Computed values

Compound, Space group, System, Theory, Remark, Isotropic ¹⁷O HFCC [MHz], ¹⁷O dipolar hyperfine coupling T (A∥ = a_iso + 2T) [MHz], ¹⁷O nuclear quadrupole coupling e²Qq/h [MHz], N↑ − N↓ in the atom's Voronoi cell [electrons]
monoclinic HfO2, -, "substitutional Sr on the Hf site complexed with a Li interstitial, charge 0, spin 1/2, about C1 symmetry, nucleus: O with 1 O at 2.11 Å and 4 Hf at 2.17 to 2.70 Å, with the most spin", PBEsol on HSE06 geometries, this charge is never the stable one, -57.0, -75.5, -6.84, 0.475
α-Al2O3, R-3c, "substitutional Ge on the Al site complexed with substitutional Mg on the Al site, charge -1, spin 1/2, about C3 symmetry, nucleus: O with 3 Al at 1.82 to 1.94 Å and 1 Ge at 2.04 Å, 2.04 Å from the atom with the most spin, mean of 3 alike", PBEsol on HSE06 geometries, this charge is never the stable one, -119, -18.3, 2.29, 0.118